Calculated properties

crystal  space group  system  experiment  functional  mean electron mass [m_e]
alpha-quartz SiO2  #154  +1% (0001) biaxial strain, out-of-plane dimension fixed  SiO2 (amorphous): electron mass = 0.5 m_e (film, tunnelling effective mass, thermally grown thin oxide, Fowler-Nordheim tunnelling)  DFT-PBEsol  0.50
vacancy-ordered double perovskite Cs2PbCl6  -  -  -  DFT-PBE  0.65